Crystal & Symmetry & Theory & Im(ñ) of the film at 633 nm & Film refractive index at 633 nm \\
\hline
Zn₂BeTe₃ & Imm2 & r2SCAN with the gap of HSE06, with independent particles & 0.00 & 2.88 \\
LiGaWMo₂O₈ & Cm & r2SCAN with the gap of HSE06, with independent particles & 0.00 & 2.72 \\
AgBiTi2O6 & R3 & r2SCAN with the gap of HSE06, with independent particles & 0.00 & 2.45 \\
Mg₂OSe & Pmmn & r2SCAN with the gap of HSE06, with independent particles & 0.00 & 2.25 \\
Cd3In2Si2P4S4 & P-4 & r2SCAN with the gap of HSE06, with independent particles & 0.00 & 2.83 \\
MgZnTe₂ & I4̄2d & r2SCAN with the gap of HSE06, with independent particles & 0.00 & 2.65 \\
LiSnB₆ & Cmce & r2SCAN+rVV10 with the gap of HSE06, with independent particles & 0.00 & 3.10 \\
Bi₄Au₂O₉ & P4̄2₁c & r2SCAN with the gap of HSE06, with independent particles & 0.00 & 2.51 \\